Calculated properties

Ni5GeAs2(001) surface [Immm, No. 71], 16.8 Å thick film; r²SCAN+rVV10; calculated band gap 0.0 eV
TaB2(100) surface [I4_1/amd, No. 141], 4.8 Å thick film; DFT-PBEsol; calculated band gap 0.0 eV [measured: bulk TaB2 (P6/mmm): band gap 0 eV (metallic, no gap)]